reaction SiH3N(CH3)2* → N(CH3)2* + SiH3* on Si-terminated PtSi(011) (axes b < a < c) precovered with 3.8 PF3 per nm², 1.58 nm² cell by rev-vdW-DF2 (remark: the barrier may be far too high, as the path may not begin at the reactant's lowest pose; counts from the reactant's rearranged layer; the top may be too high, as its layer is in a higher form than the reactant's) → N-Si distance in the transition state (breaking bond) 2.05 Å, magnitude of the transition state's imaginary frequency (rigid slab) 245 cm-1, net Bader charge on the adsorbate in the transition state -0.19 e, zero-point correction to the forward barrier -0.04 eV